1. low-density a-InGaZnO$_{4}$ (ρ = 4.75 g/cm³), nearest metal to an H on metal at an O vacancy holding one H (charge -1; with two electrons trapped on metals): LAK on r2SCAN geometries (remark: such values missed their lab check; a learned potential made the glass; some sites may ionize in a larger cell; most sites are probably less stable than at charge +1) average magnitude of C_Q(⁶⁷Zn) over 4 such Zn sites 34.9 MHz, minimum magnitude of the ⁶⁷Zn quadrupolar coupling constant C_Q over 4 sites where that atom is Zn 22.0 MHz, ⁶⁷Zn NMR quadrupolar coupling magnitude abs(C_Q), highest of 4 Zn sites 52.0 MHz, 1σ scatter of absolute ⁶⁷Zn C_Q values over 4 sites occupied by Zn 12.9 MHz